Relaxed structures from a DFT study of C on Si's site near the interface of Al2O3 on 4H-SiC(0001)

They can include metastable forms and reference structures, such as a clean host or a free molecule. Learned potentials proposed many of the starting structures, and made any amorphous part.

A periodic cell (Al50C76H4O81Si74), relaxed in r2SCAN:
285
Lattice="11.0974 0 0 -0.4268 11.0892 0 0.2194 0.2714 24.2736" pbc="T T T"
C 8.168 0.786 0.122
C 10.315 3.067 0.233
C 7.305 3.736 0.22
C 4.276 4.426 0.186
C 6.476 6.651 0.231
C 0.428 8.198 0.207
C 5.574 9.618 0.182
C 0.044 0.079 0.303
C 5.164 1.507 0.317
C 3.422 7.507 0.296
C 8.665 8.904 0.268
C 2.578 10.467 0.297
C 2.206 2.323 0.39
C 1.283 5.226 0.382
C 9.451 5.969 0.428
Si 6.475 0.255 0.796
Si 8.592 2.508 0.803
Si 4.732 6.18 0.775
Si 6.88 8.398 0.802
Si 0.45 1.828 0.892
Si 5.603 3.255 0.855
Si 7.722 5.442 0.907
Si 1.694 7.008 0.873
Si 3.916 9.204 0.92
Si 0.862 9.887 0.889
Si 8.983 10.672 0.869
Si 3.488 1.059 0.999
Si 2.63 4.045 1.008
Si 9.905 7.69 0.989
Si 10.695 4.731 1.058
C 6.462 0.288 2.703
C 8.583 2.506 2.746
C 4.731 6.213 2.714
C 6.895 8.443 2.732
C 3.48 1.043 2.848
C 0.488 1.792 2.786
C 5.603 3.248 2.77
C 7.724 5.467 2.792
C 1.743 6.963 2.781
C 9.872 7.7 2.843
C 3.89 9.207 2.8
C 0.902 9.917 2.781
C 9 10.66 2.775
C 2.612 4.016 2.853
C 10.707 4.732 2.889
Si 1.758 0.547 3.423
Si 9.864 1.295 3.404
Si 6.877 1.98 3.399
Si 3.907 2.781 3.445
Si 8.981 4.224 3.436
Si 6.014 4.979 3.393
Si 3.039 5.752 3.419
Si 8.149 7.205 3.41
Si 5.178 7.937 3.369
Si 2.182 8.691 3.416
Si 10.282 9.435 3.422
Si 7.279 10.182 3.411
Si 4.379 10.913 3.446
Si 0.903 3.503 3.464
Si 0.05 6.473 3.463
C 1.791 0.543 5.309
C 9.88 1.298 5.3
C 6.834 1.83 5.346
C 3.895 2.775 5.323
C 0.906 3.505 5.338
C 8.974 4.223 5.32
C 6.023 4.955 5.29
C 3.039 5.737 5.311
C 0.048 6.471 5.339
C 8.139 7.236 5.301
C 5.171 7.927 5.276
C 2.198 8.708 5.307
C 10.262 9.446 5.307
C 7.162 10.293 5.35
C 4.518 10.953 5.366
C 6.454 0.296 5.918
Si 3.52 1.04 5.934
Si 0.494 1.775 5.94
Si 8.555 2.476 5.935
Si 5.614 3.212 5.929
Si 2.615 4.008 5.942
Si 10.705 4.729 5.947
Si 7.715 5.489 5.926
Si 4.75 6.207 5.927
Si 1.767 6.969 5.947
Si 9.854 7.712 5.931
Si 6.847 8.479 5.927
Si 3.935 9.196 5.929
Si 0.896 9.92 5.933
Si 8.964 10.684 5.927
C 6.449 0.299 7.593
C 3.466 1.043 7.806
C 0.486 1.775 7.82
C 8.576 2.52 7.814
C 5.613 3.27 7.806
C 2.616 4.003 7.824
C 10.715 4.735 7.827
C 7.734 5.49 7.806
C 4.749 6.22 7.814
C 1.76 6.953 7.829
C 9.863 7.708 7.806
C 6.87 8.435 7.806
C 3.89 9.173 7.814
C 0.906 9.905 7.814
C 9.009 10.66 7.802
Si 8.124 0.785 8.384
Si 5.192 1.527 8.373
Si 2.197 2.276 8.445
Si 10.286 3 8.437
Si 4.328 4.494 8.44
Si 9.438 5.988 8.446
Si 8.576 8.934 8.435
Si 5.602 9.682 8.406
Si 2.611 10.412 8.445
Si 10.723 11.134 8.435
Si 7.314 3.778 8.45
Si 1.33 5.225 8.459
Si 6.457 6.711 8.456
Si 3.468 7.449 8.454
Si 0.473 8.179 8.452
C 8.105 0.778 10.293
C 5.19 1.54 10.259
C 10.273 2.986 10.318
C 4.33 4.487 10.334
C 9.456 6.003 10.317
C 6.464 6.707 10.341
C 0.482 8.165 10.347
C 8.573 8.938 10.31
C 5.59 9.672 10.328
C 2.608 10.423 10.348
C 10.726 11.118 10.318
C 2.202 2.28 10.354
C 7.325 3.8 10.366
C 1.329 5.207 10.364
C 3.458 7.445 10.352
Si 3.496 1.063 10.939
Si 0.478 1.762 10.904
Si 8.551 2.497 10.881
Si 5.625 3.26 10.905
Si 2.626 4.003 10.945
Si 10.689 4.728 10.943
Si 4.764 6.219 10.949
Si 3.884 9.172 10.942
Si 8.99 10.658 10.892
Si 6.408 0.297 10.963
Si 7.785 5.545 11.034
Si 1.752 6.923 10.966
Si 9.856 7.725 10.961
Si 6.871 8.431 10.983
Si 0.906 9.885 10.951
H 0.51 1.716 12.379
H 4.729 6.187 12.441
O 8.431 2.418 12.544
O 10.582 4.675 12.528
O 9.058 10.744 12.528
O 6.192 0.36 12.597
O 3.643 1.157 12.618
O 5.608 3.185 12.579
O 2.773 4.018 12.628
O 1.83 6.875 12.632
O 9.739 7.905 12.616
O 6.902 8.303 12.585
O 3.779 9.267 12.595
O 0.891 9.689 12.597
O 7.998 5.711 12.666
Al 4.015 2.905 13.55
Al 4.26 10.833 13.464
Al 8.099 7.438 13.552
Al 9.557 1.058 13.735
Al 6.904 2.352 13.734
Al 9.356 4.123 13.661
Al 1.997 8.488 13.678
Al 10.153 9.443 13.687
Al 2.551 5.428 13.926
O 10.319 2.632 14.129
O 10.476 11.13 14.396
O 7.96 1.03 14.603
O 5.135 1.946 14.626
O 7.734 3.772 14.574
O 8.683 8.92 14.614
O 2.714 10.142 14.586
O 3.935 4.399 14.723
O 2.873 7.091 14.727
O 0.46 8.764 14.771
O 2.032 1.689 14.864
Al 1.092 11.062 14.857
Al 0.702 2.811 15.047
O 1.262 4.56 14.956
O 9.757 5.241 15.05
O 5.157 10.458 15.123
O 7.612 6.826 15.234
Al 7.931 5.138 15.72
Al 6.685 11.181 15.776
Al 0.133 5.5 15.976
Al 3.823 9.618 16.052
Al 4.737 1.388 16.24
Al 8.14 8.386 16.219
Al 4.438 4.404 16.411
Al 2.837 7.17 16.486
O 10.958 2.396 16.629
O 0.971 6.897 16.627
Al 0.367 8.624 16.598
O 0.584 10.684 16.607
O 6.23 4.386 16.749
O 4.529 8.007 16.821
O 2.308 8.89 16.839
O 6.395 1.385 16.889
O 7.36 10.015 16.901
O 3.47 11.126 17.011
O 4.047 2.784 17.131
O 9.698 8.466 17.147
O 8.875 5.062 17.314
O 3.249 5.54 17.263
Al 0.232 0.947 17.556
O 0.338 4.711 17.633
Al 6.848 2.951 17.688
Al 10.033 3.572 17.747
O 7.287 7.444 17.715
Al 1.922 10.448 17.845
O 8.527 2.623 18.083
Al 5.624 7.779 18.203
O 1.845 1.103 18.373
Al 1.872 5.175 18.41
Al 8.637 6.472 18.36
O 9.655 11.226 18.539
Al 3.276 2.122 18.577
O 0.577 9.072 18.617
Al 7.117 10.312 18.685
O 5.54 9.479 18.892
Al 9.894 9.074 18.976
O 10.63 2.621 19.232
O 2.374 3.562 19.202
O 2.698 9.993 19.338
Al 9.148 1.462 19.399
O 6.158 3.46 19.355
O 9.819 7.237 19.418
O 4.597 1.189 19.474
O 5.354 6.458 19.516
O 7.364 0.813 19.553
O 8.183 9.3 19.613
O 1.691 6.438 19.681
Al 4.305 10.47 19.674
O 8.132 5.505 19.768
Al 1.777 8.427 19.835
Al 6.471 5.114 19.948
Al 1.009 2.838 20.115
Al 5.92 2.046 20.452
O 3.368 8.127 20.623
Al 9.433 6.286 20.924
O 1.518 1.366 21.045
O 10.2 9.698 20.953
Al 4.424 6.891 21.061
O 9.618 1.159 21.199
O 0.678 4.179 21.193
Al 1.506 5.813 21.43
Al 8.51 9.185 21.411
O 4.506 10.33 21.439
Al 11.156 0.259 21.493
O 1.361 9.11 21.522
O 4.424 2.556 21.605
O 3.423 5.469 21.609
O 11.025 6.85 21.733
O 8.281 7.394 21.714
O 7.206 2.34 21.792
O 6.444 5.145 21.787
O 5.726 7.878 21.856
O 9.25 4.69 22.021
O 7.263 10.361 21.969
Al 2.986 1.441 22.132
Al 3.02 9.335 22.053
Al 8.262 0.942 22.383
Al 7.657 3.955 22.525
Al -0.01 8.529 22.53
Al 5.747 9.598 22.491
Al 3.943 4.063 22.625
Al 6.882 6.787 22.575
Al 10.843 4.198 22.742
O 2.755 10.963 23.046
O 3.524 8.054 23.142
O 9.358 9.149 23.124
O 0.372 0.354 23.15
O 2.609 2.814 23.187
O 1.225 5.256 23.225
H 5.349 1.779 23.497
H 9.723 6.286 23.614

A periodic cell (Al50C76H4O81Si74, charge +1, net moment 1 μB), relaxed in r2SCAN:
285
Lattice="11.0974 0 0 -0.4268 11.0892 0 0.2194 0.2714 24.2736" pbc="T T T"
C 8.157 0.783 0.129
C 10.303 3.065 0.23
C 7.298 3.734 0.225
C 4.274 4.418 0.191
C 6.47 6.651 0.238
C 0.418 8.193 0.203
C 5.566 9.613 0.18
C 0.034 0.077 0.302
C 5.157 1.504 0.316
C 3.411 7.494 0.278
C 8.656 8.902 0.272
C 2.568 10.461 0.28
C 2.195 2.323 0.37
C 1.275 5.218 0.377
C 9.443 5.967 0.43
Si 6.462 0.249 0.79
Si 8.584 2.505 0.799
Si 4.726 6.173 0.769
Si 6.873 8.399 0.803
Si 0.44 1.828 0.88
Si 5.6 3.248 0.857
Si 7.715 5.44 0.907
Si 1.683 7 0.861
Si 3.901 9.188 0.892
Si 0.852 9.882 0.878
Si 8.974 10.671 0.867
Si 3.47 1.059 0.972
Si 2.623 4.039 1
Si 9.897 7.687 0.986
Si 10.687 4.726 1.052
C 6.435 0.28 2.718
C 4.726 6.208 2.715
C 6.888 8.451 2.75
C 3.451 1.05 2.816
C 0.477 1.795 2.779
C 8.575 2.503 2.752
C 5.604 3.237 2.788
C 2.607 4.01 2.85
C 7.717 5.467 2.798
C 1.731 6.95 2.773
C 9.863 7.697 2.845
C 3.868 9.181 2.767
C 0.89 9.914 2.776
C 8.992 10.664 2.781
C 10.699 4.726 2.887
Si 1.739 0.546 3.409
Si 9.863 1.298 3.397
Si 6.88 1.963 3.396
Si 3.9 2.772 3.437
Si 8.976 4.225 3.432
Si 6.01 4.975 3.395
Si 3.033 5.747 3.413
Si 8.142 7.206 3.412
Si 5.167 7.935 3.361
Si 2.163 8.675 3.402
Si 10.275 9.431 3.414
Si 7.273 10.198 3.408
Si 4.315 10.892 3.388
Si 0.898 3.502 3.459
Si 0.041 6.466 3.459
C 4.168 10.847 5.242
C 1.742 0.547 5.302
C 9.876 1.306 5.302
C 3.899 2.762 5.321
C 0.908 3.507 5.337
C 8.977 4.235 5.321
C 6.025 4.945 5.294
C 3.039 5.734 5.309
C 0.036 6.463 5.337
C 8.13 7.247 5.305
C 5.167 7.934 5.273
C 2.157 8.671 5.298
C 10.26 9.439 5.304
C 6.866 1.799 5.382
C 7.17 10.338 5.383
Si 3.452 1.049 5.931
Si 0.487 1.789 5.945
Si 5.61 3.211 5.948
Si 2.62 4.009 5.942
Si 7.712 5.496 5.932
Si 4.75 6.203 5.929
Si 1.75 6.949 5.948
Si 9.85 7.707 5.935
Si 6.841 8.482 5.944
Si 3.878 9.145 5.925
Si 0.892 9.914 5.933
Si 9.024 10.693 5.944
C 6.81 0.405 6.046
Si 8.605 2.511 5.955
Si 10.71 4.733 5.952
C 6.498 0.317 7.559
C 3.477 1.043 7.801
C 0.493 1.779 7.824
C 8.589 2.53 7.823
C 5.622 3.281 7.813
C 2.624 4.005 7.824
C 10.723 4.739 7.831
C 7.742 5.495 7.809
C 4.756 6.224 7.814
C 1.766 6.952 7.83
C 9.871 7.71 7.807
C 6.883 8.434 7.809
C 3.898 9.178 7.806
C 0.915 9.905 7.813
C 9.024 10.663 7.809
Si 8.184 0.805 8.424
Si 5.202 1.547 8.366
Si 4.331 4.503 8.45
Si 8.59 8.931 8.445
Si 5.619 9.672 8.395
Si 2.619 10.413 8.448
Si 10.746 11.137 8.45
Si 2.208 2.282 8.454
Si 10.306 3.011 8.455
Si 7.323 3.791 8.466
Si 1.338 5.228 8.468
Si 9.446 5.992 8.454
Si 6.462 6.71 8.463
Si 3.475 7.45 8.46
Si 0.481 8.178 8.458
C 5.203 1.541 10.247
C 8.121 0.786 10.304
C 10.284 2.99 10.329
C 4.337 4.491 10.339
C 9.463 6.007 10.322
C 6.47 6.713 10.341
C 0.49 8.166 10.348
C 8.584 8.943 10.313
C 5.602 9.681 10.307
C 2.617 10.425 10.344
C 10.739 11.121 10.326
C 2.213 2.283 10.355
C 7.332 3.806 10.372
C 1.337 5.21 10.369
C 3.467 7.449 10.353
Si 3.507 1.062 10.94
Si 0.492 1.765 10.916
Si 8.561 2.509 10.898
Si 5.632 3.264 10.913
Si 3.896 9.178 10.94
Si 9.005 10.658 10.906
Si 6.416 0.3 10.962
Si 2.634 4.007 10.955
Si 10.697 4.736 10.954
Si 7.79 5.555 11.042
Si 4.772 6.225 10.957
Si 1.761 6.927 10.973
Si 9.865 7.728 10.97
Si 6.88 8.438 10.981
Si 0.919 9.882 10.96
H 0.529 1.72 12.389
H 4.741 6.197 12.446
O 10.58 4.682 12.536
O 9.062 10.749 12.536
O 6.202 0.357 12.589
O 3.655 1.154 12.612
O 8.435 2.423 12.552
O 5.609 3.181 12.581
O 2.777 4.017 12.632
O 1.837 6.877 12.634
O 9.743 7.91 12.62
O 6.904 8.318 12.58
O 3.811 9.275 12.585
O 0.904 9.681 12.601
O 7.99 5.731 12.668
Al 4.275 10.828 13.467
Al 4.011 2.897 13.563
Al 8.093 7.448 13.559
Al 6.91 2.359 13.747
Al 9.37 4.12 13.681
Al 1.986 8.478 13.698
Al 10.16 9.437 13.706
Al 9.567 1.054 13.751
Al 2.558 5.425 13.941
O 10.334 2.629 14.129
O 10.495 11.128 14.392
O 7.965 1.032 14.607
O 5.143 1.94 14.626
O 7.742 3.778 14.575
O 8.679 8.928 14.617
O 2.717 10.135 14.582
O 3.941 4.396 14.727
O 2.873 7.089 14.733
O 0.455 8.745 14.778
O 2.053 1.704 14.852
Al 1.11 11.078 14.864
O 1.266 4.564 14.961
Al 0.714 2.815 15.055
O 9.763 5.243 15.06
O 5.165 10.453 15.12
O 7.613 6.83 15.236
Al 7.928 5.143 15.729
Al 6.689 11.18 15.779
Al 0.138 5.504 15.986
Al 3.831 9.617 16.054
Al 4.743 1.392 16.246
Al 8.14 8.388 16.225
Al 4.445 4.408 16.418
Al 2.843 7.171 16.494
O 10.964 2.394 16.627
O 0.98 6.896 16.643
Al 0.372 8.622 16.61
O 0.593 10.693 16.605
O 6.238 4.388 16.747
O 4.534 8.007 16.821
O 2.313 8.893 16.841
O 6.401 1.386 16.89
O 7.363 10.016 16.905
O 3.476 11.127 17.006
O 4.055 2.788 17.134
O 9.7 8.466 17.147
O 8.875 5.061 17.319
O 3.256 5.541 17.268
Al 0.237 0.951 17.566
O 0.341 4.707 17.637
Al 6.854 2.952 17.689
Al 10.036 3.571 17.747
O 7.289 7.444 17.718
Al 1.928 10.455 17.844
O 8.531 2.618 18.081
Al 5.625 7.778 18.207
O 1.852 1.11 18.372
Al 1.875 5.178 18.412
Al 8.637 6.471 18.364
O 9.663 11.219 18.546
Al 3.282 2.13 18.58
O 0.576 9.071 18.612
Al 7.114 10.313 18.688
O 5.539 9.48 18.894
Al 9.892 9.076 18.971
O 10.636 2.61 19.225
O 2.379 3.567 19.207
O 2.691 10.003 19.344
Al 9.151 1.459 19.397
O 6.163 3.459 19.355
O 9.816 7.241 19.421
O 4.599 1.189 19.474
O 5.356 6.457 19.519
O 7.364 0.815 19.558
O 8.184 9.305 19.616
O 1.689 6.44 19.684
Al 4.302 10.47 19.673
O 8.131 5.505 19.773
Al 1.778 8.423 19.826
Al 6.47 5.113 19.949
Al 1.011 2.837 20.11
Al 5.928 2.041 20.447
O 3.38 8.133 20.603
Al 9.428 6.286 20.924
O 1.514 1.364 21.043
O 10.201 9.693 20.969
Al 4.42 6.89 21.059
O 9.616 1.161 21.2
O 0.669 4.178 21.187
Al 1.498 5.811 21.428
Al 8.507 9.184 21.411
O 4.505 10.332 21.441
Al 11.153 0.261 21.491
O 1.362 9.09 21.516
O 4.427 2.555 21.606
O 3.418 5.471 21.612
O 11.016 6.842 21.739
O 8.277 7.394 21.719
O 7.203 2.338 21.799
O 6.438 5.145 21.793
O 5.721 7.878 21.862
O 9.241 4.688 22.027
Al 3.019 9.329 22.036
O 7.262 10.362 21.973
Al 2.988 1.441 22.117
Al 8.26 0.942 22.379
Al 7.65 3.955 22.525
Al -0.019 8.528 22.516
Al 5.747 9.598 22.484
Al 3.943 4.062 22.616
Al 6.879 6.787 22.576
Al 10.835 4.192 22.733
O 2.74 10.959 23.033
O 3.507 8.036 23.125
O 9.347 9.148 23.132
O 0.356 0.355 23.151
O 2.6 2.817 23.172
O 1.216 5.245 23.224
H 5.355 1.782 23.495
H 9.716 6.284 23.616

A periodic cell (Al50C76H4O81Si74, charge +1, net moment 1 μB), relaxed in r2SCAN:
285
Lattice="11.0974 0 0 -0.4268 11.0892 0 0.2194 0.2714 24.2736" pbc="T T T"
C 8.171 0.786 0.107
C 10.317 3.069 0.226
C 7.305 3.736 0.211
C 4.273 4.427 0.178
C 6.473 6.646 0.223
C 0.426 8.197 0.204
C 5.572 9.614 0.168
C 0.047 0.08 0.294
C 5.161 1.509 0.299
C 3.419 7.505 0.289
C 8.663 8.902 0.26
C 2.577 10.467 0.285
C 2.205 2.326 0.377
C 1.282 5.226 0.376
C 9.45 5.969 0.425
Si 6.474 0.254 0.753
Si 8.596 2.509 0.779
Si 5.601 3.258 0.832
Si 4.73 6.178 0.764
Si 6.879 8.391 0.781
Si 8.985 10.672 0.848
Si 0.45 1.829 0.88
Si 7.721 5.441 0.897
Si 1.69 7.007 0.866
Si 3.913 9.201 0.898
Si 0.861 9.884 0.88
Si 3.484 1.061 0.978
Si 2.628 4.046 0.997
Si 9.904 7.689 0.983
Si 10.694 4.731 1.051
C 6.46 0.288 2.67
C 8.588 2.509 2.732
C 4.728 6.211 2.708
C 6.892 8.436 2.719
C 3.475 1.046 2.833
C 0.489 1.792 2.779
C 5.598 3.251 2.756
C 2.61 4.016 2.845
C 7.722 5.467 2.788
C 1.741 6.962 2.779
C 9.869 7.7 2.84
C 3.887 9.2 2.788
C 0.901 9.917 2.777
C 9.006 10.662 2.762
C 10.705 4.732 2.885
Si 6.881 1.992 3.324
Si 7.288 10.171 3.337
Si 1.755 0.545 3.417
Si 9.87 1.296 3.391
Si 3.902 2.784 3.432
Si 8.981 4.227 3.43
Si 6.013 4.981 3.387
Si 3.036 5.751 3.414
Si 8.149 7.202 3.405
Si 5.175 7.93 3.358
Si 2.177 8.688 3.411
Si 10.284 9.433 3.417
Si 4.365 10.908 3.377
Si 0.901 3.504 3.459
Si 0.048 6.473 3.46
C 1.803 0.542 5.306
C 9.889 1.3 5.291
C 6.825 1.788 5.312
C 3.888 2.778 5.313
C 0.904 3.506 5.334
C 8.965 4.215 5.317
C 6.02 4.941 5.287
C 3.034 5.737 5.308
C 0.042 6.474 5.337
C 8.129 7.244 5.3
C 5.167 7.916 5.267
C 2.204 8.715 5.305
C 10.252 9.452 5.305
C 7.132 10.323 5.317
C 4.558 10.963 5.334
C 6.459 0.299 5.554
Si 3.526 1.055 5.931
Si 0.503 1.778 5.94
Si 8.566 2.463 5.931
Si 5.596 3.202 5.926
Si 2.608 4.012 5.942
Si 10.701 4.729 5.947
Si 7.709 5.486 5.928
Si 4.744 6.195 5.928
Si 1.764 6.969 5.947
Si 9.847 7.715 5.934
Si 6.826 8.475 5.925
Si 3.946 9.183 5.928
Si 0.897 9.923 5.936
Si 8.966 10.702 5.924
C 3.47 1.039 7.806
C 0.482 1.773 7.818
C 8.567 2.512 7.812
C 5.611 3.259 7.805
C 2.614 4 7.822
C 10.711 4.734 7.824
C 7.73 5.486 7.805
C 4.747 6.218 7.813
C 1.755 6.951 7.826
C 9.857 7.709 7.806
C 6.864 8.441 7.807
C 3.892 9.175 7.815
C 0.905 9.904 7.814
C 8.998 10.661 7.802
C 6.441 0.292 7.959
Si 5.161 1.55 8.44
Si 2.19 2.275 8.45
Si 10.284 3.001 8.438
Si 4.324 4.494 8.445
Si 9.435 5.987 8.449
Si 8.572 8.933 8.446
Si 10.723 11.131 8.438
Si 8.157 0.793 8.451
Si 7.31 3.775 8.46
Si 1.326 5.223 8.462
Si 6.456 6.705 8.459
Si 3.461 7.444 8.456
Si 0.468 8.176 8.456
Si 5.588 9.64 8.479
Si 2.608 10.409 8.455
C 8.118 0.782 10.347
C 5.17 1.553 10.311
C 10.267 2.986 10.317
C 4.325 4.487 10.337
C 9.452 6.001 10.317
C 6.462 6.704 10.342
C 0.478 8.161 10.346
C 8.568 8.938 10.32
C 10.723 11.115 10.319
C 2.196 2.277 10.356
C 7.317 3.797 10.372
C 1.325 5.204 10.363
C 3.452 7.442 10.352
C 5.579 9.648 10.382
C 2.606 10.42 10.356
Si 0.471 1.761 10.907
Si 8.551 2.508 10.908
Si 5.617 3.271 10.938
Si 10.686 4.728 10.946
Si 8.996 10.653 10.92
Si 6.4 0.292 10.99
Si 3.479 1.061 10.968
Si 2.621 4.002 10.954
Si 7.783 5.542 11.041
Si 4.76 6.22 10.952
Si 1.746 6.918 10.972
Si 9.854 7.721 10.968
Si 6.872 8.419 11.009
Si 3.869 9.16 10.97
Si 0.902 9.879 10.957
H 0.502 1.717 12.381
H 4.729 6.193 12.442
O 10.578 4.669 12.528
O 6.177 0.344 12.617
O 3.625 1.148 12.64
O 8.427 2.448 12.564
O 5.6 3.194 12.605
O 2.769 4.015 12.632
O 1.83 6.871 12.632
O 9.745 7.899 12.619
O 6.907 8.287 12.605
O 3.75 9.252 12.619
O 0.886 9.681 12.598
O 9.07 10.74 12.551
O 7.998 5.707 12.669
Al 4.248 10.826 13.489
Al 3.995 2.897 13.579
Al 8.113 7.434 13.568
Al 9.355 4.118 13.669
Al 2.003 8.487 13.686
Al 10.174 9.437 13.702
Al 9.569 1.051 13.762
Al 6.901 2.368 13.763
Al 2.551 5.431 13.935
O 10.327 2.63 14.134
O 10.499 11.132 14.403
O 7.963 1.032 14.608
O 5.136 1.944 14.639
O 7.736 3.776 14.594
O 8.698 8.919 14.62
O 2.714 10.156 14.601
O 3.931 4.399 14.731
O 2.876 7.094 14.729
O 0.467 8.746 14.776
O 2.052 1.719 14.862
Al 1.112 11.092 14.873
O 1.26 4.572 14.958
Al 0.707 2.825 15.054
O 9.759 5.246 15.051
O 5.159 10.454 15.134
O 7.616 6.83 15.242
Al 7.933 5.145 15.733
Al 6.688 11.18 15.78
Al 0.132 5.51 15.98
Al 3.828 9.62 16.069
Al 8.147 8.39 16.224
Al 4.743 1.39 16.256
Al 4.443 4.409 16.418
Al 2.843 7.172 16.49
O 10.963 2.397 16.629
O 0.98 6.897 16.642
Al 0.376 8.624 16.603
O 0.596 10.696 16.61
O 6.235 4.394 16.754
O 4.534 8.009 16.822
O 2.313 8.893 16.848
O 6.403 1.385 16.895
O 7.367 10.017 16.903
O 3.476 11.129 17.026
O 4.056 2.789 17.137
O 9.705 8.466 17.149
O 8.882 5.066 17.319
O 3.256 5.544 17.267
Al 0.237 0.954 17.564
O 0.341 4.711 17.633
Al 6.855 2.955 17.685
Al 10.037 3.574 17.746
O 7.295 7.448 17.718
Al 1.923 10.453 17.855
O 8.532 2.622 18.081
Al 5.631 7.781 18.199
O 1.848 1.112 18.381
Al 1.874 5.182 18.406
Al 8.646 6.478 18.361
O 9.662 11.222 18.543
Al 3.281 2.13 18.58
O 0.579 9.079 18.617
Al 7.119 10.314 18.684
O 5.543 9.481 18.891
Al 9.897 9.081 18.97
O 10.635 2.616 19.228
O 2.38 3.571 19.204
O 2.696 10 19.35
Al 9.153 1.463 19.393
O 6.167 3.459 19.351
O 9.824 7.245 19.422
O 4.6 1.193 19.475
O 5.359 6.456 19.507
O 7.368 0.815 19.559
O 8.186 9.304 19.612
O 1.69 6.443 19.68
Al 4.307 10.475 19.666
O 8.137 5.509 19.769
Al 1.779 8.425 19.829
Al 6.477 5.114 19.936
Al 1.015 2.839 20.106
Al 5.93 2.043 20.442
O 3.373 8.127 20.616
Al 9.435 6.289 20.921
O 1.521 1.368 21.043
Al 4.425 6.885 21.041
O 10.204 9.695 20.96
O 9.624 1.16 21.195
O 0.68 4.179 21.188
Al 1.506 5.815 21.422
Al 8.513 9.184 21.404
O 4.508 10.332 21.434
Al 11.162 0.26 21.485
O 1.365 9.103 21.519
O 4.429 2.559 21.602
O 3.422 5.473 21.604
O 11.024 6.846 21.737
O 8.282 7.395 21.716
O 7.208 2.339 21.791
O 6.443 5.143 21.781
O 5.722 7.873 21.85
O 9.251 4.69 22.021
Al 3.023 9.333 22.038
O 7.266 10.358 21.968
Al 2.993 1.442 22.117
Al 8.264 0.941 22.362
Al 7.658 3.956 22.511
Al -0.011 8.53 22.516
Al 5.748 9.592 22.472
Al 3.944 4.065 22.608
Al 6.88 6.782 22.562
Al 10.845 4.199 22.73
O 2.754 10.964 23.04
O 0.374 0.351 23.145
O 3.52 8.059 23.141
O 9.358 9.148 23.123
O 2.611 2.813 23.179
O 1.226 5.253 23.223
H 5.339 1.789 23.479
H 9.724 6.286 23.611
